Calculated properties

| Crystal | Functional | Height of Hf above the clean surface's top atoms [Å] | Displacement of Hf from the lattice site [Å] | Distance from Hf to the nearest Ru [Å] | Bader charge of Hf [e] | Largest displacement of a host atom [Å] |
|---|---|---|---|---|---|---|
| Hf substituting for one Ru atom in the outermost plane of stepped Ru(10-15) | rev-vdW-DF2 | 0.19 | 0.24 | 2.68 | 1.25 | 0.07 |